compound  space group  system  theory  remark  result
niobium(IV) carbide  Fm3̄m  Oᵢ diffusion, at rest O takes a site of C and pushes that atom out, at the highest saddle for diffusion in three dimensions, O next to 4 C and 3 Nb  r²SCAN  -  QTAIM atomic charge q(O) -1.10 e; volume of the O atom's Bader basin 7.4 Å3
hydroxylated (0001) surface of wurtzite ZnO with 5.6 bridging OH groups per nm²  -  O atom (in HOZn; bonded to H and Zn, and to Zn of the surface) of the adsorbed product of the step O-ZnEt* + OH → O-Zn(OH)* + Et (earlier: ZnEt2 binds at O-H and loses Et as C2H6), coverage 0.92 per nm²  r²SCAN on r²SCAN+rVV10 geometries  the slab has an unscreened polarization field; the product may have lower forms  Bader charge on O in the ground state -1.28 e; Bader charge on O in the core-hole state, including the charge of the hole -0.82 e; adsorbate's uptake of Bader electrons in response to core ionisation (overstates the charge transfer) 0.31
AlN(101̄0) surface with every topmost Al capped by one OH and every topmost N by one H  -  surface O atom (bonded to H and Al, and to Zr of the adsorbate; donating an H bond to O; level with the adsorbate-free surface's top heavy atom; one of 2 alike) beside intact adsorbed ZrCl4, coverage 1.08 per nm²  r²SCAN on r²SCAN+rVV10 geometries  the surface is metastable, as it has a lower form  Bader charge on O in the ground state -1.49 e; Bader charge on O in the core-hole state, including the charge of the hole -0.91 e
monoclinic zirconium oxide  -  Ti-C pair (TiZr–CO), charge -2, on the O site with 4 Zr at 2.15 to 2.27 Å  r²SCAN  -  net atomic charge from Bader analysis for one O atom 3.5 Å from the center of the defect -1.36 e
one oxygen atom introduced into the amorphous NbN structure  -  in one cell, at the most stable site, with nearby atoms Nb 2.09, Nb 2.17, Nb 2.19, Nb 2.26, Nb 2.35 Å away  r²SCAN  a learned potential made the glass  atoms-in-molecules (AIM) net charge on the O atom -1.29 e; approx. partial volume V_O 2.2 Å3; maximum atomic displacement in the host (occurring for N) 0.42 Å
hydroxylated (1̄11) surface of monoclinic HfO₂ with 2.3 terminal and 2.3 bridging OH groups per nm²  -  surface O atom (bonded to 3 Hf, and to Sn of the adsorbate; 1.3 Å below the adsorbate-free surface's top heavy atom) beside the adsorbed product of the step O-Sn(NMe2)3* + H2O → O-Sn(NMe2)2(OH)* + HNMe2 (earlier: Sn(NMe2)4 binds at O-H and loses NMe2 as HNMe2), coverage 0.76 per nm²  r²SCAN on r²SCAN+rVV10 geometries  the product may have lower forms  Bader charge on O in the ground state -1.35 e; Bader charge on O in the core-hole state, including the charge of the hole -0.83 e
clean (0001) surface of hexagonal La₂O₃  -  surface O atom (bonded to H and 3 La; 0.5 Å above the adsorbate-free surface's top heavy atom) beside reacted EtSH (split into C2H5S (on La) and H (on O)), coverage 0.83 per nm²  r²SCAN on r²SCAN+rVV10 geometries  other products may be lower; a little less sure, as it converged slowly  Bader charge on O in the core-hole state, including the charge of the hole -0.86 e
hydroxylated α-Al2O3(0001), with 15.3 bridging OH per nm²  -  surface O atom (bonded to H and 2 Al, and to Al of the adsorbate; donating 2 H bonds to O; 0.1 Å below the adsorbate-free surface's top heavy atom) beside the adsorbed product of the step O-AlMe(OiPr)* + O3 → O-AlMe(OCMe2-OOOH)* (earlier: AlMe2(OiPr) monomer binds at O-H and loses Me as CH4), coverage 0.73 per nm²  r²SCAN on r²SCAN+rVV10 geometries  the product may have lower forms  Bader charge on O in the ground state -1.54 e; Bader charge on O in the core-hole state, including the charge of the hole -1.11 e